HSE06-D3(BJ)//r²SCAN+rVV10 with a CCSD(T) cluster correction run on slab of Si(111) whose top-layer atoms are each capped with one H, etch step (*Si)GeF3 + HCl(g) → *SiH + GeClF3(g) (HCl breaking the last Ge-Si back bond), supercell cross-section 1.15 nm² (remark: r2SCAN+rVV10 missed its lab check on barriers; a lower path may exist) finished: energy barrier from the adsorbed reactants to the transition state = 2.43 eV, barrier height relative to the separated reactants = 2.18 eV, backward activation energy E_a,b (adsorbed products as reference) = 2.21 eV
HSE06-D3(BJ)//r²SCAN+rVV10 with a ωB97M-V cluster correction run on α-cristobalite SiO2(101) with 4.9 single silanols per nm², reaction O-MoCl4* + iPrOH → O-MoCl3(OiPr)* + HCl (co-reactant's ligand exchange; following O-H* + MoCl5 → O-MoCl4* + HCl; the grafted Mo is bonded to one O of the surface), 1.63 nm² cell (remark: r2SCAN+rVV10 missed its lab check on barriers) finished: activation barrier from the adsorbed state = 0.97 eV, transition state energy with respect to the isolated reactants = -0.18 eV, energy barrier of the reverse surface reaction, from adsorbed products = 0.07 eV, energetic span δE, max(E_j − E_i) with state j after state i, desorption included = 1.19 eV
HSE06-D3(BJ)//r²SCAN+rVV10 with a CCSD(T) cluster correction run on β-phase Si3N4 (0001) surface functionalized with NH2 at 6.0 groups/nm² and NH at 6.0 groups/nm², etch step (*N)2(*NH)SiF + HF(g) → (*N)2SiF2···*NH2 (HF adding across the Si-N back bond (to *NH); biaxially strained by +4%), supercell cross-section 1.62 nm² (remark: r2SCAN+rVV10 missed its lab check on barriers; a higher saddle may lie on the way) finished: energy barrier from the adsorbed reactants to the transition state = 1.39 eV, barrier height relative to the separated reactants = 0.73 eV, reverse activation energy = 0.50 eV
r²SCAN+rVV10 run on amorphous Al2O3 with an OH coverage of 7.2 nm⁻², etch step HBr(g) → Br (held as an anion, near the surface but with no covalent bond to it) + H (on 1 OH) (HBr splitting its H-Br bond, starting over Al and O), 1.11 nm^2 surface supercell (remark: not checked against measurements; no saddle was found; one patch of a glass that a learned potential made; the barrier from the intact adsorbed state is unknown; the surface is metastable, as it has a lower form) finished: activation energy from the initial state = 0.00 eV
RPBE//r²SCAN+rVV10 run on Si0.5Ge0.5(100)-(2×1), with one F on each dimer atom, etch step F2(g) → F (on a further Si) + F (on the site's own Si and its neighbour Ge), with the surface's Si-Ge parted (the first reaction of F2 near the Si-Si back bond of (*Ge)(*GeF)(*Si)SiF), at a site with one Si that starts bonded to F at 1.59, Si at 2.35, Ge at 2.39 and Ge at 2.47 Å, 1.22 nm² cell (remark: r2SCAN+rVV10 missed its lab check on barriers; another bond may react more easily; one random arrangement of the alloy; the saddle may be that of another motion) finished: energy barrier from the adsorbed reactants to the transition state = -0.13 eV, barrier height relative to the separated reactants = 0.13 eV, reverse activation energy = 6.02 eV, effective activation energy E_a,eff (greatest rise from any state to any later state) = 0.26 eV
r²SCAN+rVV10 run on bare W(110) slab, reaction MoOCl4 → MoOCl3* + Cl* at a full inhibitor layer of acetic acid (bound by AcOH → C2H3O2* + ½ H2; 7.4 per nm²), less one molecule per cell,, simulation cell cross-section 1.48 nm² (remark: not checked against measurements; the adsorbed precursor is ionized, so this holds only at about one per cell; the inhibitors move aside, over an unknown barrier; the top may be a constrained point on the way into the layer) finished: E_a from the adsorbed state = 1.44 eV
HSE06-D3(BJ)//r²SCAN+rVV10 run on slab of Ge(110) whose top-layer atoms are each capped with one H, etch step (*Ge)(*GeH)2GeH + HBr(g) → (*Ge)(*GeH)2GeBr + H2(g) (HBr replacing H), supercell cross-section 1.36 nm² (remark: r2SCAN+rVV10 missed its lab check on barriers) finished: energy barrier from the adsorbed reactants to the transition state = 1.20 eV, barrier height relative to the separated reactants = 0.99 eV, backward activation energy E_a,b (adsorbed products as reference) = 1.35 eV